Computed values

[HSE06] monoclinic HfO₂, Ta_{Hf}-La_{Hf} complex, charge -1, spin 1/2, about C1 symmetry, nucleus: La with 7 O at 2.25 to 2.45 Å, part of the defect, 3.35 Å from the atom with the most spin: N↑ − N↓ in the atom's Voronoi cell = 0.002 electrons, f-electron spin density integrated over the atomic PAW sphere = 0.001 electrons
[HSE06] wurtzite GaN (P63mc), Be on Ga's site next to P on N's site, charge 0, spin 1/2, about Cs symmetry, nucleus: Ga with 3 N at 1.92 to 1.94 Å and 1 P at 2.24 Å, 2.24 Å from the atom with the most spin, mean of 2 alike: N↑ − N↓ in the atom's Voronoi cell = 0.013 electrons, s-projected spin magnetization within the atom's PAW sphere = -0.002 electrons, net p-electron spin within the atom's projector augmented-wave sphere = 0.003 electrons, integrated d spin density inside the atomic PAW sphere = 0.006 electrons
[DD-PBE0 on HSE06 geometries] beta-Si₃N₄, Cd_{Si}, charge -1, spin 1/2, about Cs symmetry, nucleus: Cd with 4 N at 2.04 to 2.14 Å, part of the defect, 2.14 Å from the atom with the most spin: N↑ − N↓ in the atom's Voronoi cell = 0.006 electrons
[r²SCAN on HSE06 geometries] 4H-SiC, Siᵢ, 4H polytype, charge +1, spin 1/2, about C1 symmetry, nucleus: C with 4 Si at 1.82 to 1.89 Å, 3.71 Å from the atom with the most spin (remark: this charge is never the stable one; probably depends on the cell's size; sensitive to the k-mesh): N↑ − N↓ in the atom's Voronoi cell = 0.011 electrons
[r²SCAN on HSE06 geometries] HfZrO4 (Pc), Sr on Hf's site next to W on Hf's site, polar orthorhombic phase, Hf and Zr in alternate (001) planes, charge -2, spin 1, about C1 symmetry, nucleus: O with 1 W at 2.07 Å, 1 Hf at 2.13 Å and 1 Zr at 2.15 Å, 2.07 Å from the atom with the most spin: N↑ − N↓ in the atom's Voronoi cell = 0.065 electrons
[DD-PBE0 on HSE06 geometries] zinc-blende GaAs, V_{Ga}-Sn_{Ga} complex, charge 0, spin 1, about Cs symmetry, nucleus: As with 3 Ga at 2.44 to 2.46 Å, with the most spin (remark: probably depends on the cell's size): N↑ − N↓ in the atom's Voronoi cell = 0.324 electrons
[r²SCAN on HSE06 geometries] wurtzite AlN (#186), Ti_{Al}-Ca_{Al} complex, charge -1, spin 1/2, about Cs symmetry, nucleus: Ti with 4 N at 1.90 to 2.05 Å, part of the defect and with the most spin: N↑ − N↓ in the atom's Voronoi cell = 0.848 electrons
[DD-PBE0 on HSE06 geometries] zinc-blende GaP (#216), Cu_{Ga}, charge -1, spin 1/2, about C1 symmetry, nucleus: P with 1 Cu at 2.29 Å and 3 Ga at 2.32 to 2.35 Å, 2.29 Å from the atom with the most spin: N↑ − N↓ in the atom's Voronoi cell = 0.054 electrons